[r2SCAN] GeO [P212121]: net magnetization = 0.00 Bohr magnetons per atom
[r2SCAN+rVV10] CaY2HfSe6 [C2/m]: surface V_Se formation energy = 4.35 eV
[r2SCAN] CaY2MgAl2Hf2O12 [I-42d]: net magnetization = 0.00 Bohr magnetons per atom
[r2SCAN+rVV10] B2F14NiZn2 [R-3]: G = 23 GPa, modulus of elasticity in tension = 56 GPa
[r2SCAN] Ge5N10O6Re4Zn3 [R3m]: V/N = 10.5 Å³/atom
[r2SCAN] Sc3Zr3In2 [R-3m]: G = 42 GPa, modulus of elasticity in tension = 108 GPa
[r2SCAN+rVV10] S11W3 [P21/m]: net magnetization = 0.00 Bohr magnetons per atom
[r2SCAN] AlMo6Si [Pm-3]: V/N = 14.8 Å³/atom
[r2SCAN+rVV10] Bi2O7Sn2 [P41212]: mass density = 8.44 g/cm3, E_compound − E_competing phases = 11 meV per atom, cohesive energy per atom = 4.57 eV/atom
[r2SCAN+rVV10] F6Sb2Th3 [P-62m]: net magnetization = 0.00 Bohr magnetons per atom
[r2SCAN] GeO5Sc2 [C2/c]: mass density = 3.97 g/cm3, E_compound − E_competing phases = -7 meV per atom, cohesive energy per atom = 6.39 eV/atom
[r2SCAN+rVV10] AlCoSi2Te6 [R3]: incompressibility = 32 GPa
[r2SCAN+rVV10] BaSrBe4N4 [P4/nbm]: net magnetization = 0.00 Bohr magnetons per atom
[r2SCAN+D4] Mo3Te8Ti [P-3m1]: incompressibility = 35 GPa
[r2SCAN] ReSi12W5 [Cmme]: formation energy per atom = -0.30 eV/atom
[r2SCAN] As23Ga16SbSn3Zn5 [P1], (0 0 1)-oriented surface: DFT-r2SCAN adsorption energy of atomic hydrogen = -0.76 eV
[r2SCAN+rVV10] BaNbO3 [Cmcm]: incompressibility = 152 GPa
[r2SCAN+rVV10] AlCuMgRb2Te4 [C222]: V/N = 31.9 Å³/atom
[r2SCAN] BeMgS4Zn2 [Pc]: splitting between the lowest and next conduction bands at the conduction band minimum = 0.62 eV, smallest energy separation to the next band among states near the valence band maximum = 0.00 eV, minimum eigenvalue of the hole effective-mass tensor = 0.72 m₀, mh* along the heaviest direction = 1.86 m₀, abs(Ev↑ − Ev↓) = 0.00 eV, vertical energy spacing from the valence band edge to the next band below = 0.06 eV
[r2SCAN] NaO6SiSrTa [F-43m]: STH binding energy = 0.32 eV, position of the hole polaron level relative to the valence band edge = 1.13 eV
[r2SCAN] Ba5LaO18Ta4Zn2 [P3]: mass density = 8.01 g/cm3, E_compound − E_competing phases = 62 meV per atom, cohesive energy per atom = 6.42 eV/atom, total DOS at the Fermi energy = 0.23 per eV per atom
[r2SCAN] olivine-type Ca2S4Si, (0 1 0)-oriented surface: surface formation energy = 0.66 J m⁻²
[r2SCAN+rVV10] Br48Ni2Zr25 [R3m]: incompressibility = 36 GPa
[r2SCAN] Fe3Si [Fm-3m]: incompressibility = 176 GPa
[r2SCAN] Cl2Fe3MnSe2Si [P3m1]: incompressibility = 31 GPa
[r2SCAN] Ni7Th [P-3m1]: incompressibility = 176 GPa
[r2SCAN+rVV10] trigonal Te: net magnetization = 0.00 Bohr magnetons per atom
[the study of doping limits (r2SCAN, against HSE06's band edges)] Ga10Ge3Mg3P16 [P-43n]: EF − EV at the p-type doping limit = 0.82 eV, n-type pinning energy below the CBM = 0.83 eV, lower of the two doping limits, each measured into the gap from its band edge = 0.82 eV
[r2SCAN] LaMoO4 [Cmc21]: formation energy per atom = -2.89 eV/atom
[r2SCAN] Cu3Mn2Rb6S8Se4Ta [Fddd], (0 0 1)-oriented surface: VBM depth below vacuum = 4.28 eV
[r2SCAN] Ruddlesden-Popper Ba2O4Zr [I4/mmm], (0 0 1)-oriented surface: VBM depth below vacuum = 3.90 eV
[r2SCAN+rVV10] Al5As4LiTe2 [Pmc21]: net magnetization = 0.00 Bohr magnetons per atom